ZrIr in Cmcm, monocrystalline with (101) top facet, current flow along [101̄], zero surface specularity | r2SCAN + a Boltzmann size-effect model (remark: not checked against measurements; its bulk resistivity comes from a calculation that missed its lab check) | square-wire resistivity at 295 K (5 nm wide) 42.8 μΩ cm | square-wire resistivity at 295 K (10 nm wide) 27.5 μΩ cm | square-wire resistivity at 295 K (20 nm wide) 19.5 μΩ cm
amorphous WO3 with 4.1 OH per nm² (a model of tungsten's native oxide), reaction O-H* + Ru(dmpd)2 → O-Ru(dmpd)* + Hdmpd (Ru(dmpd)2 = bis(2,4-dimethylpentadienyl)ruthenium), 1.46 nm² cell, gas at 10 Pa | transition-state theory on optB88-vdW//r2SCAN+rVV10 (remark: r2SCAN+rVV10 missed its lab check on sticking probabilities; a lower path may exist; one patch of a glass that a learned potential made; the saddle may be that of another motion) | log10 of the net rate per site in s⁻¹, ignoring competing reactions (150 °C) 4.2 | log10 of the net rate per site in s⁻¹, ignoring competing reactions (250 °C) 4.1 | log10 of the net rate per site in s⁻¹, ignoring competing reactions (350 °C) 4.1 | log10 of the net rate per site in s⁻¹, ignoring competing reactions (450 °C) 4.1
cubic AlAs, C_As, lowest-energy structure taken separately for each charge | DD-r2SCAN (remark: not checked against measurements) | relaxation volume (charge -1, Fermi level at the valence band top) -28.4 Å³ | relaxation volume (charge -1, Fermi level at the conduction band bottom) -25.5 Å³ | slope of the formation energy with tensile biaxial strain in the (001) plane (charge -1, Fermi level at the valence band top) 145 meV/% | slope of the formation energy with tensile strain under uniaxial stress along [110] (charge -1, Fermi level at the valence band top) 71 meV/%
MnP-type NiSi(010) roughened by a half-monolayer strip of its own atoms between two straight steps, step spacing ≈ 11.1 Å, surface cell area 114 Å² | PBEsol + Boltzmann transport (remark: the same calculation in r2SCAN missed its lab check on pure metals; the bare face reconstructs in this cell) | diffuseness 1 - p of electron scattering (share of drift momentum lost, 0 if specular) 0.695 | added resistivity times thickness per surface of a thick film (averaged over current directions) 15.12 μΩ cm nm | added resistivity times thickness per surface of a thick film (current along [100], parallel to the steps) 8.40 μΩ cm nm | added resistivity times thickness per surface of a thick film (current along [001], across the steps) 21.97 μΩ cm nm
H₂O_ads + Cl_ads → HCl_ads + OH_ads over PtSi(011) with Si termination (cell axes b < a < c) | harmonic transition-state theory on optB88-vdW//rev-vdW-DF2 (remark: the same calculation in rev-vdW-DF2 missed its lab check on barriers) | log10 of the backward rate constant in s⁻¹ (300 °C, per site at unit coverages) 11.3
gas-phase reaction GaH2(hmds) → GaH + SiMe3(NHSiMe3), hmds: bis(trimethylsilyl)amido | r2SCAN-D4//PBE0-D3(BJ) (remark: not checked against measurements) | activation enthalpy at 298 K (one step) 219.2 kJ/mol
wurtzite GaN in P6₃mc, Ni_Ga | DFT-r2SCAN (remark: this charge state isn't settled) | Bader charge of the Ni atom (defect charge +1) 1.21 e
clean AlN(101̄0) surface, Si atom (bonded to 3 C and N) of intact adsorbed SiMe3(NMe2), surface concentration Γ = 1.08 nm⁻² | r2SCAN+rVV10 (remark: at best metastable, as a reacted form is lower) | shortest bond length Si-C 1.86 Å | longest bond length Si-C 1.88 Å | bond length Si-N 1.86 Å | height above the adsorbate-free surface's top heavy atom 3.2 Å
wurtzite GaN with Be on 8.33% of the cation sites and Zr on 8.33% of the cation sites, stress-free, one quasi-random Ga40Be4Zr4N48 cell, single domain | DFT-HSE06 (remark: not checked against measurements) | elastic constant C11 335 GPa | elastic constant C12 131 GPa | elastic constant C13 107 GPa | elastic constant C33 343 GPa | elastic constant C44 90 GPa
RhCl(CO)₂ + CH₃CH(CH₃)OH → Rh(CH₃CH(CH₃)O)(CO)₂ + HCl (protonolysis, gas phase) | transition-state theory with Eckart tunneling on PW6B95-D3(BJ)//ωB97X-D3(BJ) (remark: the same calculation in ωB97M-V missed its lab check on rates) | log10 of the rate constant in cm³ molecule⁻¹ s⁻¹ (100 °C, high-pressure limit) -20.6 | log10 of the rate constant in cm³ molecule⁻¹ s⁻¹ (200 °C, high-pressure limit) -19.7 | log10 of the rate constant in cm³ molecule⁻¹ s⁻¹ (300 °C, high-pressure limit) -19.0 | log10 of the rate constant in cm³ molecule⁻¹ s⁻¹ (400 °C, high-pressure limit) -18.6
polar orthorhombic (Pca21) Hf0.5Zr0.5O2, (011) film at -3% biaxial strain, one quasi-random Hf16Zr16O64 cell, single domain, axis 1 the long one and 3 along the polarization as counted from fluorite | DFT (LDA) (remark: not checked against measurements) | piezoelectric constant d33,f of a clamped film (along its normal) -1.23 pm/V
HfO₂(1̄11) (monoclinic, hydroxylated, terminal OH 2.3/nm², bridging OH 2.3/nm²), band of the antisymmetric N-C stretch of CH3 bonded to N (mixed with the rock of CH3 bonded to N; skeletal bend at Si bonded to two C, N and O; one mode per cell) at the reacting site after the step O-H* + SiMe2(NMe2)2 → O-SiMe2(NMe2)* + HNMe2, A_cell = 1.3 nm² | DFT-PBEsol (remark: the product may have lower forms) | mean length of the stretching bonds 1.480 Å
Ti at the Σ11 (113) symmetric tilt grain boundary about [11̄0] in bcc Mo, energetically preferred site, 0.99 nm² of boundary area per solute atom | DFT-r2SCAN | shortest Ti-Mo distance from the solute 2.68 Å | Bader charge of the Ti solute 1.31 e | Hirshfeld magnetic moment of the Ti solute 0.00 μB | Voronoi volume of the Ti solute 20.2 Å³
an O vacancy in amorphous In-Zn oxide (In:Zn = 1:2) | HSE06 (relaxed in HSE06) + transition-state theory with r2SCAN prefactors (remark: a learned potential made the glass; not checked against measurements) | standard deviation over samples of the activation energy of the defect's diffusivity (charge +2, 100 to 400 °C) 0.12 eV
NiAl in Pm3̄m, Cᵢ, alternative low-energy configuration, C coordinated to 2 Al and 4 Ni, 1.43 Å from the closest Al site of the defect-free lattice | DFT-r2SCAN (remark: rough, from a coarse k-mesh) | relaxation volume 10.8 Å³
Li₂PtGa in F4̄3m | DFT-PBEsol (remark: not checked against measurements) | ballistic conductance per area (across the (001) plane) 0.911 ×10¹⁵ S/m² | ballistic conductance per area (across the (110) plane) 0.865 ×10¹⁵ S/m² | ballistic conductance per area (across the (111) plane) 0.858 ×10¹⁵ S/m² | ballistic conductance per area (mean over all planes) 0.879 ×10¹⁵ S/m²